We ran HSE06 on the (11-20) surface of NaNiO6I in P312 (7.4 Å film) and found that its surface energy per unit area is 0.92 J/m2. When the (100) surface of SrAu2SnS4 in I222 (16.2 Å film) is calculated with PBEsol, the surface energy per unit area is 0.47 J/m2. We ran HSE06 on the (0001) facet of rhombohedral Ti3Nb2Al2 in R-3m (20.0-Å-thick slab) (remark: doubtful: it includes the strain energy of another functional's geometry) and found that its surface energy per unit area is 2.53 J/m2. When the (10-10) surface of Zr2MoB6 in P6/mmm (4.6 Å film) is calculated with PBEsol, the surface energy per unit area is 3.04 J/m2. When the (11-20) facet of hexagonal BaSrAu4 in P6/mmm (4.8-Å-thick slab) is calculated with PET-OMat-S (machine-learned potential), the surface energy per unit area is 0.60 J/m2. When the (100) facet of tetragonal Fe2PtNi in I-4m2 (5.5-Å-thick slab) is calculated with HSEsol (remark: doubtful: it includes the strain energy of another functional's geometry), the surface energy per unit area is 2.22 J/m2. When the (010) surface of Cd3Hg2S2Te3 in Cm (8.8 Å film) is calculated with r2SCAN, the surface energy per unit area is 0.22 J/m2. We ran SevenNet-0 (machine-learned potential) on the (10-10) facet of hexagonal Y3RhAl3Sn2 in P-62m (6.2-Å-thick slab) and found that its surface energy per unit area is 0.96 J/m2. We ran r2SCAN+D3(BJ)-ATM on the (010) facet of monoclinic La2ScTiO6 in P21/c (11.3-Å-thick slab) (remark: doubtful: it includes the strain energy of another functional's geometry) and found that its surface energy per unit area is 1.38 J/m2. When the (11-20) facet of trigonal MgHgTe2 in P3m1 (9.2-Å-thick slab) is calculated with PBEsol, the surface energy per unit area is 0.24 J/m2. We ran r2SCAN on the (100) facet of orthorhombic Pb2SnS3 in Immm (6.2-Å-thick slab) and found that its surface energy per unit area is 0.56 J/m2. We ran HISS+SOC on the (100) facet of tetragonal IrRhNi2 in I-4m2 (3.6-Å-thick slab) (remark: doubtful: it includes the strain energy of another functional's geometry) and found that its surface energy per unit area is 2.48 J/m2.